Simulation summary

PbSc3C (space group Pm-3m); linear response in PBEsol; electron-phonon coupling parameter λel-ph 0.17
MgKSb (space group P4/nmm); r2SCAN+rVV10; ρ_calc 3.27 g cm⁻³; atomization energy per atom 2.59 eV atom⁻¹
ordered Ga0.5Al0.5S (space group P3m1); rev-vdW-DF2; ρ_calc 3.05 g cm⁻³; energy relative to the most stable decomposition products 84 meV/atom
V3Sc2K3O12 (space group C2/c); DFT-r2SCAN; static εr 11.5
HgAg2F4 (space group P43212); r2SCAN+rVV10; average volume per atom 14.2 A^3/atom
Al2GaInN4 (space group Pm); a calculation of effective masses (r2SCAN on HSE06's structure, without spin-orbit coupling); ⟨mh*⟩ (r²SCAN) 1.10 mₑ; m*_DOS,e 0.23 mₑ; m*e along the lightest axis 0.23 mₑ; heaviest principal electron mass 0.25 mₑ; vertical energy gap from the conduction band edge to the next band up 2.34 eV; hole density-of-states effective mass 1.74 mₑ
HgCaB4O8 (space group P-1); DFT-r2SCAN; calculated smallest direct band-gap energy Eg,dir 4.09 eV; calculated Eg (with SOC) 3.98 eV
Y2Zn3P4 (space group P63/mmc); DFT-r2SCAN; formation energy -1.00 eV atom⁻¹
BeLiKF4 (space group I-4); r2SCAN+rVV10; average volume per atom 14.6 A^3/atom
CaMgGa (space group P-62m); DFT-r2SCAN; total magnetic moment per atom 0.00 Bohr magnetons per atom
LuCuO2 (space group P63/mmc); DFT-r2SCAN; formation energy -2.58 eV atom⁻¹
V3CAs(130) surface (space group Cmcm); DFT-r2SCAN; E_surf 1.35 J m⁻²